Computed values

- triclinic Fe11V8O30 (space group P-1): r²SCAN+U volume 10.3 Å^3/atom
- rhombohedral Sc3MoO6 (space group R-3): r²SCAN+U volume 12.1 Å^3/atom